ordered SnGe0.5Si0.5O3 (#146) by MACE-MPA-0 (machine-learned potential) -> min. optical phonon freq. at Γ (imag. as negative) 101.5 cm⁻¹
ordered Ga0.5Al0.5Sb (#115) by GGA-PBEsol -> volume per atom 29.0 Å³ per atom